First-principles data

PBEsol ΔSCF on r²SCAN+rVV10 geometries predicts that an O atom (in a molecule with no bond to the surface; bonded to P; accepting 2 H bonds from O) of intact adsorbed BuPO3H2 on α-cristobalite SiO₂(101) slab with single (Q3) silanols at a coverage of 4.9 nm⁻² (adsorbed at an areal density of 0.61/nm²) (remark: its lab check passed, but had no case like this) has an O 1s core-level binding energy (CLBE, from the surface's pre-adsorption vacuum level, aligned to one measured peak) of 536.97 eV and an O 1s chemical shift referenced to the substrate's own O 1s line of -0.97 eV.

r2SCAN gives an O atom (bonded to 1 Ga and 2 Zn; 3.86 Å from the defect) at an O vacancy holding one H (charge +1; as H on metal; the missing O was bonded to 2 Ga and 1 Zn; nearest metals Ga at 1.9 Å, Zn at 2.4 Å, Ga at 2.9 Å, Ga at 3.0 Å and In at 3.5 Å) in amorphous InGaZnO4 (remark: not checked against measurements; a learned potential made the glass; without the cell's charged background, about 0.2 eV higher per unit of positive charge; with the core hole its sign may differ) an initial-state ΔBE(O 1s) vs. the O mean in the defect-free film of 0.13 eV and a change in the atom's initial-state O 1s binding energy on introducing the defect of -0.05 eV.

transition-state theory on rev-vdW-DF2//r²SCAN+rVV10 predicts that the reaction C3H7O* → C3H6O + H* at a full inhibitor layer of isopropanol (bound by iPrOH → C3H7O* + ½ H2; 3.8 per nm²) on bare ruthenium(0001) (lateral cell area: 1.57 nm²) (remark: r2SCAN+rVV10 missed its lab check on layers' densities and losses; a higher saddle may lie on the way; the loss may only thin the layer) has a log10 of the site-normalised net rate (s⁻¹) at 150 °C, parallel reactions not considered of 4.6, a log10 of the site-normalised net rate (s⁻¹) at 250 °C, parallel reactions not considered of 6.3, a log10 of the site-normalised net rate (s⁻¹) at 350 °C, parallel reactions not considered of 7.4 and a log10 of the site-normalised net rate (s⁻¹) at 450 °C, parallel reactions not considered of 8.2.

ωB97M-V/SMD//B3LYP-D4 gives the aqueous cleavage of the Si-Si bond of Si(OH)3-SiH2CH3 (a cluster model of carbon-doped silicon) by OH⁻ (with 3 extra explicit water molecules and 1 M etchant, via an associative route) (remark: this method missed its lab check; the change with temperature is unreliable; B3LYP-D4 and ωB97M-V disagree, so the saddle may be misplaced) a Gibbs free energy barrier at 80 °C (largest rise from the reactants or any preceding minimum) of 49.7 kJ mol⁻¹ and a log10 of the Eyring rate constant per bond (s⁻¹) at 80 °C and 1 M etchant of 5.5.

transition-state theory on HSE06-D3(BJ)//r²SCAN+rVV10 predicts that H2 adsorbed on a full inhibitor layer of isopropanol (bound by iPrOH + OH* → C3H7O* + H2O; 3.6 per nm²) on a-Al₂O₃ with a surface OH coverage of 7.2 per nm² (cell footprint 1.11 nm², gas pressure set to 10 Pa) (remark: r2SCAN+rVV10 missed its lab check on layers' densities and losses; one patch of a glass that a learned potential made; the slab has a lower form) has a log10 of the equilibrium site occupancy (fraction of sites) by the intact molecule at 250 °C, neglecting reactions of -8.8.

transition-state theory on rev-vdW-DF2//r²SCAN+rVV10 gives the reaction [CHO2]* + Ru(tmm)(CO)3 → [CHO2]Ru(tmm)(CO)2* + CO (Ru(tmm)(CO)3 = tricarbonyl(trimethylenemethane)ruthenium) at a full inhibitor layer of HCOOH (bound by HCOOH + NH2* → CHO2* + NH3; 4.3 per nm²) on a-Si₃N₄ surface bearing 4.3 NH₂ groups and 4.3 NH groups per nm² (cell footprint 1.16 nm², gas pressure set to 10 Pa) (remark: not checked against measurements; an unconfirmed saddle; its edge-sharing tetrahedra may be unusually reactive; one patch of a glass that a learned potential made; the slab has a lower form; with estimated vibrations) a log10(k/s⁻¹) from the adsorbed state at 250 °C of -4.0.

one-shot HSE06 on r²SCAN+rVV10 orbitals and geometries predicts that a substrate-free ultrathin HfO₂ film (polar orthorhombic Pmn21 parent phase, (010) orientation, 5 cation layers) (indices in the a, b, c = 3.4, 5.1, 3.8 Å setting, adsorbate-free) (remark: not checked against measurements) has a γ_surf (mean of both faces) of 1.42 J m⁻², a total energy relative to the bulk m-phase (P21/c) of 593.5 meV per cation and an energy of the uncleaved crystal above the bulk monoclinic phase (space group P21/c) of 136.2 meV per cation.

transition-state theory on optB88-vdW//r²SCAN+rVV10 gives the reaction Si-H* + Ru(EtCp)2 → Si-Ru(EtCp)* + EtCpH (Ru(EtCp)2 = bis(ethylcyclopentadienyl)ruthenium) at a full inhibitor layer of butylphosphonic acid (bound by BuPO3H2 + H* → PC4H10O3* + H2; 5.1 per nm²), less one molecule per cell, on Si(100)-(2×1):H with one H per dimer atom (cell footprint 1.18 nm², gas pressure set to 10 Pa) (remark: not checked against measurements; a structure isn't fully relaxed; a surface atom is drawn up, over an unknown barrier; from a constrained structure, not a true saddle; its electronic state is in doubt; other bonds change too; with estimated vibrations) a log10(k/s⁻¹) from the adsorbed state at 250 °C of -50.9.

r2SCAN predicts that an O atom (bonded to 1 Ga and 3 Zn at 1.83 to 2.19 Å) in amorphous indium gallium zinc oxide with an atomic ratio of In:Ga:Zn = 2:3:1 (pristine structure from quench run 2) (remark: such values missed their lab check; a learned potential made the glass; the sign means little, as η is near 1) has a ¹⁷O C_Q of -2.51 MHz and an EFG tensor asymmetry of 0.94.

r²SCAN+rVV10 predicts that wurtzite-structure AlN containing 4.17 at.% zinc and 4.17 at.% titanium relative to total cations (0 GPa, one Al₄₄Zn₂Ti₂N₄₈ quasirandom supercell, spatially uniform +P to −P switching through P6_3/mmc) (remark: not checked against measurements) has a ΔEsw (switching barrier) of 205.3 meV per formula unit, a ΔE between final and initial polarization states, E_final − E_initial, with dopants kept on their original sites of 2.0 meV per formula unit and a Psp (half the switching charge along c) of 133.3 μC cm⁻².

optB88-vdW//rev-vdW-DF2 predicts that N₂H₄* → NH₂NH* + H* on Mo(321) (remark: not checked against measurements) has a reaction energy with each species adsorbed separately of -1.15 eV.

rev-vdW-DF2//r²SCAN+rVV10 predicts that the reaction Ru(tmm)(CO)3 → Ru(tmm)(CO)2* + CO (Ru(tmm)(CO)3 = tricarbonyl(trimethylenemethane)ruthenium) at a full inhibitor layer of aniline (bound by aniline + OH* → C6H6N* + H2O; 4.2 per nm²), less one molecule per cell, on Cu₂O(100) slab with 5.6 bridge-bonded OH per nm² (native Cu oxide model) (lateral cell area: 1.43 nm²) (remark: not checked against measurements; from a constrained structure, not a true saddle) has a TS energy relative to separated reactants of 1.42 eV, a barrier height measured from the adsorbed state of 1.91 eV and a shift of the transition-state energy by the inhibitor, inhibited less uninhibited surface, each at its best site of 0.50 eV.

r2SCAN gives the point defect Ga_Hf in HfZrO₄ (HZO) (Pc) (μ_tot(q = +1) = 2 μB, μ_tot(q = 0) = 1 μB, q = +1 in a metastable atomic configuration) (remark: the same atoms are lower as another defect; one charge would lose its carrier to a band; such values missed their lab check) a ħΩ (charge +1, +1/0 configuration coordinate) of 18 meV, a relaxation energy in charge state 0, from the equilibrium geometry of charge state +1 of 0.71 eV, a Huang–Rhys factor in charge state 0, starting from the geometry of charge state +1 of 18, a ħΩ (charge 0, +1/0 configuration coordinate) of 30 meV and an emission FWHM at 0 K for electron capture in charge state +1 of 0.46 eV.

PBEsol gives an anatase cell of 8 TiO₂ units with 2 Y and 1 W occupying Ti positions (lowest-energy config. found, stress = 0, SG P1, ideal anatase axes, a ≤ b, single domain, const. strain, T = 0 K) (remark: the same calculation in r2SCAN+rVV10 missed its lab check; the anatase cell is partly reconstructed; functionals disagree over twofold along one direction; the cell is polar, so this may be a frozen ferroelectric's response) an average static dielectric constant of 30.4, a static dielectric constant along a of 33.9, a zero-frequency dielectric constant for E ∥ b of 39.7 and a static relative permittivity along the c axis of 17.6.

r2SCAN gives BaRhIn₂ (Cmcm) (r2SCAN-optimized geometry with lattice parameters a < c < b) an average Fermi velocity of 6.10 ×10⁵ m/s.